Simulation summary

Crystal; Symmetry; Theory; Remark; Theoretical E_gap [eV]
Na2PdSe2; Cmc2_1; HSE06+D3; -; 1.6
BiGe3LiTe5; R3m; G0W0 with spin-orbit coupling; -; 0.5
GeKNaO3; Pna2_1; HSE06; -; 5.0
AsCu3SSe3; Cm; HSE06; -; 0.5
I4NbOTl; C2; HSE06; -; 0.9
BF7Sn2; Pnma; DD-RSH-CAM with spin-orbit coupling; -; 7.2
As2CdSn2; R-3m; r²SCANh; -; 0.0
As4BeGe2Mg; I-4; r²SCAN; -; 0.9
tetragonal AlH4Na; -; HSE06; -; 5.8
Cu4SeTe5; Pmmn; HSE06; -; 0.0
AsBaIn; P4/nmm; r²SCAN; -; 0.0
Ca2Hf7O16; R-3; HSE06; -; 6.0
Li4N6Si2Sr3; C2/m; HSE06; -; 3.2
CaNbO4; P-1; G0W0 with spin-orbit coupling; -; 5.3
Bi2Se4Sn; R-3m; vdW-DF3-opt2; without spin-orbit coupling; 0.2
Ba4IrO16Sn11; P1; HSE06; -; 2.1